| Crystal | Space group | System | Functional | Remark | Nearest-neighbor K-Si distance (charge state -2) [Å] | Δr(K) from the lattice site, q = -2 [Å] |
|---|---|---|---|---|---|---|
| zinc-blende GeSi | F-43m | K on Ge's site | DD-RSH-CAM | this charge state isn't settled | 2.77 | 1.38 |